Simulation summary

LDA run on Te (space group Pm-3m), -2% biaxial strain in the (001) plane finished: D(E) averaged from about 0.2 eV below to about 0.2 eV above EF = 0.536 states/eV per atom, mean Fermi velocity ⟨vF⟩ = 15.94 10⁵ m/s, E_strained − E_unstrained = 10.53 meV/atom, average in-plane normal stress (+ tensile, − compressive) = -2.721 GPa
PBE+D3(BJ) run on ScB3N4 (space group Imm2) finished: computed energy gap = 0.33 eV
LDA run on In2Ga6TeSe7 (space group P3m1) finished: electron band mass = 0.07 m₀
PBE run on InNi2Sb (space group P-6m2) finished: D(E) averaged from about 0.2 eV below to about 0.2 eV above EF = 0.571 states/eV per atom, mean Fermi velocity ⟨vF⟩ = 6.039 10⁵ m/s, Drude plasma energy ħω_p averaged over directions = 6.097 eV, ωp (basal plane) = 6.937 eV, Drude plasma frequency for light polarized along c = 3.908 eV, ρ0λ averaged over transport directions = 9.433 10⁻¹⁶ Ω m²
PBE run on PbCrO2 (space group P4/mmm) finished: ρ = 8.351 g cm⁻³, nearest-neighbor distance averaged over all atoms = 2.161 angstrom, length of lattice vector a = 3.958 angstrom, c-axis lattice parameter = 3.696 angstrom, average Pb-site bond length (8 nearest neighbors) = 2.708 angstrom
PBE run on AuCu3-type LaSn3 finished: ρ = 7.366 g cm⁻³, nearest-neighbor distance averaged over all atoms = 3.404 angstrom, length of lattice vector a = 4.815 angstrom, average Sn-site bond length (12 nearest neighbors) = 3.404 angstrom; vs experiment: a = 4.782 Å (ordered Cu3Au type)
TPSS run on PbCdSe2 (space group R-3m), +3% biaxial strain in the (0001) plane, other dimensions held finished: computed energy gap = 0.53 eV
r²SCAN run on GeSi5 (space group I-4m2), (001) biaxial strain, ε = -0.75% finished: volume per atom = 20.3 Å³/atom